First-principles data

* the aqueous oxidation of the Si-Ge bond of Si(GeH3)2(OH)-GeH3 (a cluster model of SiGe) by peracetic acid, 3 further explicit waters, etchant at 1 mol/L, multistep oxidation: ωB97M-V/SMD//B3LYP-D4 (remark: this method missed its lab check) reactant-complex free energy at 25 °C, referenced to the free reactants 18.7 kJ/mol, ΔG‡(TS1) relative to separated reactants (Si–O formation + 2 H transfers, 25 °C) 81.9 kJ/mol, ΔGIM relative to the sum of the isolated reactants (adduct intermediate, T = 25 °C) 75.7 kJ/mol, Gibbs free energy of TS2 (Ge–O bond formation, Si–Ge and O–O bond cleavage) relative to the separated reactants at 25 °C 87.9 kJ/mol, relative Gibbs energy of the post-reaction complex (25 °C, separated reactants as zero) -435.3 kJ/mol
* the aqueous cleavage of the Si-C bond of Si(OH)3-CH3 (a cluster model of a low-k organosilicate) by two HF, 3 further explicit waters, etchant at 1 mol/L, its parts already together, associative path: ωB97M-V/C-PCM//B3LYP-D4 (remark: this method missed its lab check) reactant-complex free energy at 25 °C, referenced to the free reactants 20.8 kJ/mol, activation free energy from the separated reactants to the first transition state (Si–F bond formation) at 25 °C 71.7 kJ/mol, ΔGIM relative to the sum of the isolated reactants (adduct intermediate, T = 25 °C) 65.6 kJ/mol, ΔG(TS2) vs. separated reactants (Si–C scission, 2 H transfers, 25 °C) 173.6 kJ/mol, relative Gibbs energy of the post-reaction complex (25 °C, separated reactants as zero) -88.2 kJ/mol
* aqueous cleavage of the Si-H bond of Si(OSiH3)3-H (a cluster model of silicon's native oxide) by two HF, 3 additional explicit water molecules, 1 M preassociated etchant, associative pathway: LC-ωPBE-D3(BJ)/SMD//B3LYP-D4 (remark: this method missed its lab check) reactant-complex free energy at 25 °C, referenced to the free reactants 41.9 kJ/mol, ΔG‡(TS1) relative to separated reactants (Si–F formation + 2 H transfers, 25 °C) 71.5 kJ/mol, ΔGIM relative to the sum of the isolated reactants (adduct intermediate, T = 25 °C) 63.6 kJ/mol, Gibbs free energy of TS2 (Si–H cleavage and 2 H transfers) relative to the separated reactants at 25 °C 94.8 kJ/mol, relative Gibbs energy of the post-reaction complex (25 °C, separated reactants as zero) -51.2 kJ/mol
* aqueous cleavage of the Si-N bond of SiCl(OH)2-NHSiH3 (a cluster model of nitride with leftover Cl) by H3PO4, plus 3 explicit H2O, etchant conc. 1 M, proceeding associatively: ωB97M-V/SMD//B3LYP-D4 (remark: this method missed its lab check) reactant-complex free energy at 25 °C, referenced to the free reactants 19.5 kJ/mol, activation free energy from the separated reactants to the first transition state (Si–O bond formation) at 25 °C 38.6 kJ/mol, ΔG of the first intermediate (adduct) vs. separated reactants at 25 °C 15.6 kJ/mol, free energy at 25 °C of the second activated complex (2 hydrogen transfers) relative to the sum of the individual reactant free energies 27.3 kJ/mol, G_rel of intermediate 2 (adduct, 25 °C, reference: reactants at infinite separation) 2.9 kJ/mol, ΔG(TS3, Si–N cleavage) vs. separated reactants at 25 °C 21.1 kJ/mol